* HfMn₂P₂ [I4/mmm, tetragonal]: vdW-DF-cx (remark: doubtful: it includes the strain energy of another functional's geometry) formation energy from the elements -0.8 eV atom⁻¹
* ZrTaNbN [P2₁/m, monoclinic], (2,2) superlattice: r2SCAN formation energy from the elements -1.0 eV atom⁻¹
* ZrTaV₂GeSi [P4mm, tetragonal], (1,1) superlattice: r2SCAN formation energy from the elements -0.6 eV atom⁻¹
* Mo₂CoNi [I4/mmm, tetragonal]: RPA@PBEsol (remark: doubtful: it includes the strain energy of another functional's geometry) formation energy from the elements 0.1 eV atom⁻¹